Relaxed structures from a DFT study of one Sr atom on free-standing monolayer 1H-MoS2 with O in place of one S of the upper face

They can include metastable forms and reference structures, such as a clean host or a free molecule. Learned potentials proposed many of the starting structures, and made any amorphous part.

A slab (Mo27OS53Sr), relaxed in r2SCAN+rVV10:
82
Lattice="14.2758 8.2421 0 -14.2758 8.2421 0 0 0 17" pbc="T T F"
S 0 0.003 6.115
S -4.772 2.759 6.341
S -1.606 2.772 6.284
S 1.605 2.776 6.265
S 4.77 2.757 6.32
S -9.504 5.487 6.321
S -6.342 5.496 6.348
S -3.179 5.492 6.349
S -0.002 5.514 6.322
S 3.175 5.505 6.333
S 6.337 5.501 6.339
S 9.496 5.485 6.318
S -11.071 8.248 6.264
S -7.923 8.243 6.333
S 1.586 8.249 6.348
S 11.067 8.248 6.287
S 7.917 8.252 6.34
S -6.345 10.984 6.339
S -3.172 10.977 6.341
S 0 10.977 6.341
S 3.165 10.989 6.348
S 6.34 10.991 6.35
S -1.6 13.707 6.288
S 1.595 13.711 6.283
S -4.757 8.237 6.352
S -1.59 8.242 6.351
S 4.752 8.25 6.351
Mo -1.555 0.905 7.749
Mo 1.574 0.911 7.739
Mo 0.004 14.689 7.749
Mo 0.007 3.653 7.839
Mo -11.111 6.426 7.838
Mo 11.097 6.409 7.84
Mo -6.349 3.667 7.902
Mo -3.171 3.65 7.89
Mo 3.171 3.657 7.867
Mo 6.342 3.664 7.886
Mo -7.937 6.413 7.888
Mo -4.759 6.407 7.906
Mo -1.585 6.405 7.895
Mo 1.583 6.408 7.889
Mo 4.753 6.412 7.897
Mo 7.928 6.413 7.886
Mo -9.526 9.164 7.866
Mo -6.349 9.157 7.897
Mo -3.174 9.156 7.905
Mo -0.002 9.157 7.903
Mo 3.167 9.164 7.906
Mo 6.339 9.161 7.904
Mo 9.509 9.17 7.883
Mo -4.76 11.906 7.886
Mo -1.582 11.898 7.884
Mo 1.574 11.917 7.89
Mo 4.751 11.913 7.894
O 0.026 0.017 8.8
S -4.758 2.748 9.444
S -1.535 2.671 9.394
S 1.561 2.681 9.374
S 4.748 2.744 9.424
S -9.546 5.518 9.422
S -3.165 5.478 9.449
S 0.004 5.463 9.423
S 3.164 5.477 9.437
S 6.345 5.495 9.442
S 9.528 5.504 9.42
S -7.953 8.248 9.436
S 7.934 8.243 9.443
S 11.157 8.246 9.389
S -11.176 8.257 9.373
S -6.347 10.993 9.442
S -3.172 10.997 9.444
S -0.001 10.995 9.444
S 3.16 11.008 9.448
S -1.558 13.787 9.391
S 1.544 13.823 9.394
S -6.356 5.501 9.452
S -4.765 8.242 9.455
S -1.587 8.233 9.454
S 1.584 8.234 9.453
S 4.753 8.242 9.455
S 6.334 10.998 9.453
Sr 13.64 7.889 10.885

A slab (Mo27OS53Sr), relaxed in r2SCAN+rVV10:
82
Lattice="14.2758 8.2421 0 -14.2758 8.2421 0 0 0 17" pbc="T T F"
S 14.265 8.24 6.115
S -1.616 2.772 6.265
S 1.596 2.767 6.284
S 4.761 2.753 6.342
S -6.348 5.497 6.34
S -3.186 5.5 6.334
S -0.009 5.509 6.322
S 3.168 5.487 6.349
S 6.331 5.49 6.349
S 9.493 5.482 6.323
S -11.078 8.244 6.288
S -7.929 8.248 6.342
S -1.597 8.243 6.349
S 7.912 8.238 6.334
S 11.06 8.243 6.265
S -3.176 10.984 6.35
S -0.012 10.972 6.341
S 3.162 10.972 6.341
S 6.334 10.979 6.339
S 9.495 10.994 6.321
S -1.606 13.706 6.284
S 1.591 13.701 6.288
S 4.769 13.723 6.319
S -4.763 8.245 6.352
S 1.579 8.236 6.351
S 4.747 8.231 6.352
S -6.351 10.986 6.352
Mo 1.544 0.9 7.75
Mo 12.691 9.149 7.739
Mo -0.014 14.684 7.749
Mo -0.018 3.648 7.839
Mo 11.1 6.421 7.839
Mo 3.168 14.647 7.841
Mo 3.16 3.645 7.891
Mo -3.182 3.652 7.867
Mo 6.338 3.661 7.904
Mo -7.939 6.408 7.887
Mo -4.764 6.407 7.898
Mo -1.594 6.403 7.889
Mo 1.574 6.399 7.895
Mo 4.748 6.402 7.907
Mo 7.926 6.408 7.889
Mo -9.521 9.165 7.885
Mo -6.35 9.156 7.906
Mo -3.178 9.159 7.907
Mo -0.009 9.152 7.903
Mo 3.164 9.151 7.905
Mo 6.338 9.152 7.897
Mo 9.515 9.159 7.867
Mo -4.762 11.908 7.896
Mo -1.584 11.912 7.891
Mo 1.571 11.891 7.884
Mo 4.749 11.901 7.887
Mo 7.923 11.902 7.887
O 14.239 8.255 8.8
S -1.572 2.676 9.374
S 1.524 2.666 9.395
S 4.746 2.742 9.446
S -6.355 5.49 9.443
S -3.175 5.472 9.437
S -0.014 5.458 9.423
S 3.154 5.473 9.449
S 9.535 5.513 9.424
S -11.17 8.24 9.391
S -7.946 8.238 9.444
S 7.942 8.244 9.437
S 11.165 8.253 9.374
S -3.17 11.003 9.45
S -0.009 10.99 9.445
S 3.161 10.991 9.444
S 6.336 10.988 9.443
S 9.517 10.981 9.425
S 4.736 13.741 9.421
S -1.554 13.819 9.395
S 1.548 13.781 9.39
S 6.345 5.496 9.454
S -4.763 8.236 9.456
S -1.594 8.229 9.453
S 1.576 8.228 9.454
S 4.754 8.237 9.456
S -6.345 10.992 9.455
Sr 0.615 16.112 10.885

A slab (Mo27OS53Sr), relaxed in r2SCAN+rVV10:
82
Lattice="14.2758 8.2421 0 -14.2758 8.2421 0 0 0 17" pbc="T T F"
S -0.001 0.011 6.115
S -4.773 2.765 6.341
S -1.609 2.787 6.287
S 1.606 2.787 6.287
S 4.771 2.765 6.341
S -9.503 5.499 6.322
S -3.186 5.513 6.341
S -0.001 5.53 6.318
S 3.184 5.512 6.341
S 9.501 5.499 6.322
S -11.075 8.259 6.283
S -7.933 8.261 6.349
S -1.594 8.257 6.339
S 1.592 8.257 6.339
S 7.931 8.261 6.349
S 11.073 8.259 6.283
S -6.349 10.998 6.348
S -3.179 10.994 6.333
S -0.001 10.987 6.32
S 3.177 10.994 6.333
S 6.347 10.998 6.348
S -1.601 13.718 6.264
S 1.598 13.718 6.264
S -6.347 5.51 6.35
S 6.345 5.51 6.35
S -4.767 8.256 6.351
S 4.765 8.256 6.351
Mo -1.561 0.907 7.749
Mo 1.558 0.906 7.749
Mo -0.001 14.677 7.739
Mo -0.001 3.681 7.84
Mo -11.119 6.422 7.838
Mo 11.117 6.422 7.838
Mo -6.348 3.677 7.903
Mo -3.185 3.675 7.884
Mo 3.183 3.675 7.884
Mo 6.346 3.677 7.903
Mo -7.94 6.424 7.894
Mo -4.763 6.425 7.904
Mo -1.589 6.423 7.886
Mo 1.586 6.423 7.886
Mo 4.761 6.425 7.904
Mo 7.938 6.424 7.894
Mo -9.533 9.175 7.89
Mo -6.351 9.171 7.906
Mo -3.174 9.174 7.897
Mo -0.001 9.171 7.886
Mo 3.172 9.174 7.897
Mo 6.349 9.171 7.906
Mo 9.53 9.175 7.89
Mo -4.757 11.921 7.889
Mo -1.58 11.922 7.867
Mo 1.578 11.922 7.866
Mo 4.755 11.921 7.888
O -0.001 16.465 8.799
S -1.56 2.71 9.39
S 1.558 2.709 9.39
S -4.756 2.758 9.444
S 4.754 2.757 9.444
S -9.55 5.52 9.423
S -3.17 5.503 9.443
S -0.001 5.492 9.42
S 3.168 5.503 9.443
S 9.548 5.519 9.423
S -11.198 8.247 9.394
S 11.196 8.247 9.394
S -7.952 8.256 9.449
S -1.585 8.254 9.442
S 1.583 8.254 9.442
S 7.95 8.256 9.449
S -3.16 11.017 9.437
S -0.001 11.012 9.425
S 3.157 11.017 9.437
S -1.54 13.804 9.374
S 1.538 13.804 9.374
S -6.356 5.512 9.453
S 6.353 5.512 9.453
S -4.759 8.259 9.455
S 4.757 8.259 9.455
S -6.338 11.008 9.453
S 6.336 11.008 9.452
Sr -0.002 0.731 10.885

A slab (Mo27OS53Sr), relaxed in r2SCAN+rVV10:
82
Lattice="14.2758 8.2421 0 -14.2758 8.2421 0 0 0 17" pbc="T T F"
Sr -0.002 14.49 5.877
S -0.002 0.06 7.761
S -11.075 8.265 7.95
S 11.071 8.265 7.949
S -4.777 2.758 7.997
S -1.611 2.764 7.955
S 1.607 2.764 7.955
S 4.773 2.758 7.997
S -9.49 5.489 7.993
S -6.34 5.495 8.015
S -3.181 5.494 8.005
S -0.002 5.498 7.988
S 3.177 5.494 8.005
S 6.336 5.495 8.015
S 9.485 5.488 7.993
S -7.919 8.243 8.007
S -4.763 8.234 8.018
S -1.596 8.228 8.007
S 1.592 8.228 8.007
S 4.759 8.234 8.018
S 7.915 8.243 8.007
S -6.347 10.985 8.015
S -3.189 10.967 8.003
S -0.002 10.957 7.98
S 3.185 10.968 8.004
S 6.342 10.985 8.015
S -1.638 13.697 7.971
S 1.634 13.698 7.972
Mo 1.555 0.897 9.444
Mo 12.717 9.139 9.444
Mo -0.003 14.724 9.421
Mo -0.002 3.643 9.51
Mo -3.175 3.652 9.542
Mo 3.171 3.652 9.542
Mo -11.088 6.439 9.512
Mo 11.085 6.438 9.512
Mo -0.002 9.145 9.548
Mo -9.523 9.165 9.538
Mo 9.519 9.165 9.538
Mo -1.58 11.875 9.535
Mo 1.576 11.876 9.536
Mo 6.344 3.662 9.564
Mo -7.93 6.412 9.56
Mo -4.757 6.404 9.57
Mo -1.586 6.396 9.554
Mo 1.582 6.396 9.554
Mo 4.753 6.404 9.57
Mo 7.926 6.412 9.56
Mo -6.347 9.156 9.569
Mo -3.176 9.15 9.565
Mo 3.172 9.15 9.565
Mo 6.343 9.156 9.569
Mo -4.758 11.907 9.557
Mo 4.754 11.907 9.557
Mo 7.928 11.904 9.564
O -0.002 0.003 10.456
S -1.542 13.795 11.025
S 1.538 13.795 11.025
S -1.561 2.677 11.054
S 1.557 2.677 11.054
S 4.746 2.739 11.104
S -9.541 5.512 11.096
S -6.349 5.494 11.12
S -3.164 5.472 11.111
S -0.002 5.454 11.092
S 3.16 5.472 11.111
S 6.345 5.494 11.12
S 9.537 5.512 11.096
S -7.951 8.247 11.111
S -4.759 8.237 11.123
S -1.582 8.228 11.109
S 1.578 8.228 11.109
S 4.755 8.237 11.123
S 7.947 8.247 11.111
S -11.172 8.258 11.055
S 11.168 8.258 11.054
S -6.341 10.993 11.117
S -3.163 10.996 11.108
S -0.002 10.986 11.096
S 3.158 10.997 11.108
S 6.337 10.993 11.118
S 9.525 10.981 11.104

A slab (Mo27OS53Sr), relaxed in r2SCAN+rVV10:
82
Lattice="14.2758 8.2421 0 -14.2758 8.2421 0 0 0 17" pbc="T T F"
Sr -0.001 2.022 5.911
S -0.001 16.421 7.722
S -1.669 2.767 7.945
S 1.666 2.768 7.945
S -0.001 5.52 7.932
S -11.072 8.237 7.911
S 11.07 8.237 7.911
S -1.592 13.696 7.914
S 1.589 13.696 7.914
S -6.354 5.498 7.98
S -3.198 5.512 7.966
S 3.196 5.512 7.966
S 6.351 5.498 7.98
S -7.923 8.242 7.973
S -4.765 8.246 7.983
S -1.595 8.248 7.97
S 1.593 8.248 7.97
S 4.763 8.246 7.983
S 7.921 8.242 7.973
S -9.479 10.998 7.964
S -6.339 10.985 7.98
S -3.178 10.98 7.969
S -0.001 10.971 7.957
S 3.175 10.98 7.969
S 6.336 10.985 7.98
S 9.477 10.998 7.964
S -4.771 13.724 7.955
S 4.769 13.724 7.955
Mo -12.72 9.096 9.404
Mo 12.718 9.096 9.404
Mo -0.001 14.671 9.406
Mo -3.216 3.674 9.511
Mo -0.001 3.671 9.459
Mo 3.213 3.674 9.511
Mo -7.942 6.411 9.524
Mo -4.766 6.414 9.533
Mo -1.59 6.406 9.507
Mo 1.588 6.406 9.507
Mo 4.764 6.414 9.532
Mo 7.94 6.411 9.524
Mo -9.523 9.16 9.505
Mo -6.349 9.157 9.536
Mo -3.174 9.16 9.53
Mo -0.001 9.155 9.519
Mo 3.171 9.16 9.53
Mo 6.347 9.157 9.536
Mo 9.521 9.16 9.505
Mo -7.92 11.906 9.53
Mo -4.753 11.907 9.524
Mo -1.579 11.904 9.503
Mo 1.577 11.904 9.503
Mo 4.751 11.907 9.524
Mo 7.918 11.906 9.53
Mo -3.159 14.651 9.471
Mo 3.157 14.651 9.471
O -0.001 16.466 10.416
S -1.564 2.676 10.99
S 1.562 2.677 10.99
S -0.001 5.463 11.041
S -11.176 8.242 11.015
S 11.174 8.242 11.015
S -1.543 13.785 11.018
S 1.54 13.785 11.018
S -6.358 5.498 11.084
S -3.17 5.488 11.075
S 3.168 5.488 11.075
S 6.356 5.498 11.084
S -7.955 8.244 11.077
S -4.76 8.245 11.089
S -1.585 8.231 11.072
S 1.582 8.231 11.072
S 4.758 8.245 11.089
S 7.952 8.243 11.077
S -9.516 10.981 11.074
S -6.336 10.994 11.086
S -3.158 11.002 11.076
S -0.001 10.996 11.064
S 3.156 11.002 11.076
S 6.334 10.994 11.086
S 9.514 10.981 11.074
S -4.725 13.751 11.059
S 4.723 13.751 11.059

A slab (Mo27OS53Sr), relaxed in r2SCAN+rVV10:
82
Lattice="14.2758 8.2421 0 -14.2758 8.2421 0 0 0 17" pbc="T T F"
S -12.561 7.528 5.378
S 3.348 12.721 5.631
Mo 2.82 14.439 6.741
Sr -0.642 15.787 7.001
S -1.892 13.593 8.171
S -9.527 5.541 8.379
S -11.207 8.308 8.377
S 11.09 8.263 8.419
S -3.306 10.953 8.449
S -0.085 10.965 8.371
S 3.099 10.957 8.38
S 6.293 10.992 8.439
S -1.652 2.789 8.457
S 1.515 2.797 8.46
S 4.682 2.777 8.514
S -6.406 5.531 8.481
S -3.251 5.529 8.501
S -0.075 5.534 8.498
S 3.102 5.516 8.505
S 6.257 5.505 8.508
S 9.384 5.49 8.455
S 1.511 8.243 8.473
S 4.694 8.242 8.48
S -8.018 8.292 8.487
S -4.859 8.258 8.505
S -1.679 8.25 8.479
S 7.875 8.257 8.468
S -6.448 11.002 8.504
S 9.451 11.023 8.475
S 1.307 13.868 8.464
O -0.08 0.072 9.147
Mo 1.542 11.931 9.845
Mo 3.089 14.635 9.823
Mo 1.416 0.984 9.949
Mo 11.059 6.402 9.918
Mo -1.649 11.925 9.896
Mo 4.656 11.925 9.942
Mo -1.571 1.004 9.989
Mo -3.244 3.69 10.045
Mo -0.076 3.691 10.041
Mo -8.021 6.449 10.018
Mo 7.856 6.435 10.038
Mo -9.634 9.163 10.029
Mo -3.259 9.17 10.043
Mo -0.077 9.19 9.999
Mo 3.1 9.192 10.009
Mo 6.283 9.18 10.017
Mo 9.478 9.179 10.006
Mo -4.842 11.919 10.027
Mo 7.849 11.931 10.018
Mo 3.09 3.686 10.063
Mo 6.261 3.68 10.074
Mo -4.844 6.433 10.059
Mo -1.662 6.441 10.056
Mo 1.515 6.437 10.054
Mo 4.683 6.434 10.062
Mo -6.442 9.179 10.064
S -1.412 13.882 11.199
S 9.507 5.539 11.547
S -11.384 8.146 11.469
S 11.161 8.253 11.51
S -3.19 11.049 11.543
S 6.231 11.031 11.542
S -0.012 11.13 11.469
S 3.055 11.103 11.507
S 4.56 13.75 11.494
S -1.639 2.747 11.599
S 1.482 2.713 11.586
S 4.658 2.735 11.613
S -6.456 5.511 11.591
S -3.251 5.514 11.612
S -0.073 5.52 11.609
S 3.095 5.518 11.622
S 6.281 5.526 11.619
S -8.063 8.251 11.6
S -4.843 8.268 11.618
S -1.646 8.295 11.595
S 1.51 8.303 11.578
S 4.685 8.297 11.587
S 7.892 8.281 11.576
S -6.412 11.014 11.619
S 9.438 10.997 11.575

A slab (Mo27OS53Sr), relaxed in r2SCAN+rVV10:
82
Lattice="14.2758 8.2421 0 -14.2758 8.2421 0 0 0 17" pbc="T T F"
S 1.186 15.531 5.825
Sr -0.919 0.643 6.256
S 1.47 12.692 6.827
S -9.529 5.533 7.892
S -11.081 8.377 7.888
S -0.185 10.834 7.899
S 3.26 10.89 7.896
S -1.504 13.761 7.939
Mo 0.865 14.465 7.858
S -4.756 2.755 8.041
S 1.567 2.757 7.985
S 4.756 2.791 8.027
S -6.353 5.504 8.014
S -0.018 5.506 8.046
S 3.164 5.501 8.034
S 6.339 5.508 8.03
S -4.799 8.233 8.036
S -1.643 8.189 8.03
S 1.577 8.204 7.999
S 4.774 8.224 8.009
S 11.152 8.21 8.035
S -7.952 8.276 8.012
S 7.953 8.261 8.019
S -6.378 10.995 8.035
S -3.254 10.958 7.991
S 6.37 10.992 7.98
S -4.76 13.73 8.014
S -1.608 2.792 8.054
S -3.201 5.489 8.062
O -0.038 0.05 8.534
Mo 1.507 11.869 9.233
Mo -11.114 6.564 9.369
Mo 1.524 0.924 9.468
Mo -7.972 6.421 9.533
Mo -0.028 9.125 9.54
Mo 3.166 9.159 9.531
Mo -1.621 11.867 9.491
Mo 4.727 11.94 9.46
Mo -1.476 0.957 9.55
Mo -6.363 3.675 9.57
Mo -3.193 3.665 9.624
Mo -0.003 3.673 9.594
Mo 3.156 3.67 9.582
Mo 6.33 3.687 9.595
Mo -4.792 6.41 9.601
Mo -1.611 6.397 9.611
Mo 1.579 6.413 9.59
Mo 4.753 6.421 9.587
Mo 7.933 6.428 9.57
Mo -3.213 9.148 9.581
Mo -9.542 9.205 9.567
Mo -6.377 9.163 9.591
Mo 6.345 9.173 9.56
Mo 9.541 9.171 9.582
Mo -4.784 11.907 9.576
Mo -3.15 14.618 9.569
S 1.129 14.014 10.234
S -11.229 8.256 11.044
S 0.023 11.056 10.976
S 3.057 11.109 10.951
S -1.592 13.743 11.034
S 4.619 13.776 11.011
S 1.552 2.675 11.101
S 4.736 2.767 11.147
S -6.413 5.502 11.128
S 3.164 5.496 11.147
S 6.348 5.525 11.144
S 9.518 5.508 11.123
S -7.985 8.231 11.119
S -1.601 8.257 11.139
S 1.583 8.277 11.116
S 4.743 8.282 11.119
S 7.941 8.264 11.126
S 11.228 8.254 11.098
S -6.363 10.998 11.147
S -3.173 11.001 11.113
S 6.272 11.032 11.081
S -1.555 2.717 11.162
S -3.206 5.495 11.176
S 0.001 5.496 11.16
S -4.793 8.248 11.152
S 9.486 10.985 11.151

A slab (Mo27OS53Sr), relaxed in r2SCAN+rVV10:
82
Lattice="14.2758 8.2421 0 -14.2758 8.2421 0 0 0 17" pbc="T T F"
Sr -0.008 14.49 5.805
S -0.002 0.047 7.833
S -1.608 2.76 8.029
S 1.603 2.76 8.028
S -11.079 8.274 8.02
S 11.073 8.272 8.02
S -1.622 13.713 8.028
S 1.615 13.712 8.026
S -4.778 2.763 8.068
S 4.772 2.763 8.069
S -9.498 5.498 8.062
S -6.343 5.503 8.085
S -3.181 5.497 8.078
S -0.003 5.5 8.061
S 3.175 5.498 8.078
S 6.336 5.502 8.086
S 9.491 5.497 8.062
S -4.761 8.242 8.09
S -1.594 8.234 8.079
S 1.588 8.234 8.079
S 4.756 8.241 8.089
S -7.922 8.252 8.078
S 7.916 8.252 8.078
S -6.345 10.994 8.086
S -3.184 10.979 8.075
S -0.003 10.964 8.052
S 3.178 10.979 8.073
S 6.338 10.993 8.085
Mo 1.546 0.892 9.521
Mo 12.726 9.132 9.52
Mo -0.003 14.725 9.494
Mo -0.002 3.644 9.584
Mo -6.351 3.67 9.635
Mo -3.175 3.653 9.615
Mo 3.168 3.653 9.616
Mo 6.345 3.67 9.636
Mo -11.102 6.446 9.583
Mo -7.934 6.421 9.63
Mo -4.759 6.41 9.641
Mo -1.587 6.4 9.628
Mo 1.58 6.4 9.628
Mo 4.753 6.41 9.641
Mo 7.928 6.42 9.631
Mo 11.095 6.444 9.584
Mo -9.526 9.17 9.611
Mo -6.347 9.164 9.641
Mo -3.172 9.158 9.637
Mo -0.003 9.153 9.624
Mo 3.167 9.159 9.637
Mo 6.341 9.164 9.641
Mo 9.52 9.171 9.611
Mo -4.755 11.917 9.628
Mo -1.576 11.897 9.607
Mo 1.571 11.896 9.606
Mo 4.748 11.916 9.626
O -0.002 0 10.546
S -1.561 2.677 11.128
S 1.554 2.678 11.13
S -11.173 8.261 11.129
S 11.168 8.261 11.128
S -1.541 13.806 11.105
S 1.535 13.805 11.104
S -4.753 2.744 11.177
S 4.747 2.744 11.178
S -9.547 5.52 11.166
S -6.352 5.502 11.191
S -3.167 5.476 11.184
S -0.003 5.456 11.167
S 3.16 5.476 11.184
S 6.346 5.502 11.192
S 9.54 5.52 11.167
S -4.758 8.244 11.195
S -1.582 8.235 11.184
S 1.576 8.235 11.184
S 4.752 8.245 11.195
S -7.953 8.254 11.183
S 7.946 8.255 11.183
S -6.339 11.002 11.19
S -3.159 11.008 11.178
S -0.002 10.998 11.169
S 3.153 11.008 11.178
S 6.332 11.002 11.189
